According to TM, aluminum-site indium (next to 6 Ca and 3 Mg) in CaMgAl (P-62m, No. 189) (substitution level 1/9) (remark: doubtful: it includes the strain energy of another functional's geometry) has a ΔE_sub of -0.60 eV.
According to HSE06+D3(BJ), tin-site lead in HfZr2SnSe8 (P-3m1, No. 164) (substitution level 1/4) (remark: doubtful: it includes the strain energy of another functional's geometry) has a ΔE_sub of 1.33 eV.
According to r2SCAN, nitrogen-site phosphorus in antiferroelectric sodium cyanide (Pmmn, No. 59) (substitution level 1/16) has a ΔE_sub of 3.07 eV.
According to r²SCAN+SOC, Ir substituting for Rh in SrRhPF (P4/nmm) (1 in 8) (remark: doubtful) has a ΔE_sub of 0.34 eV.
According to r²SCAN+SOC, Hf substituting for Sc in Sc2PdAu (P4/mmm) (1 in 16) (remark: doubtful: it includes the strain energy of another functional's geometry) has a ΔE_sub of 0.73 eV.
According to r²SCAN+rVV10+SOC, tellurium-site selenium (site 2 of 8) in ordered Mg0.125Cd0.875Te (R3m, No. 160) (substitution level 1/24) (remark: doubtful: it includes the strain energy of another functional's geometry) has a ΔE_sub of -0.35 eV.
According to PBEsol, Y substituting for Sc in CaScCuS3 (Cmcm) (1 in 6) has a ΔE_sub of -0.36 eV.
At the r2SCAN level, gallium-site zinc in AgGa2AsSe2 (I-4m2, No. 119) (substitution level 1/10) shows a ΔE_sub of 0.46 eV.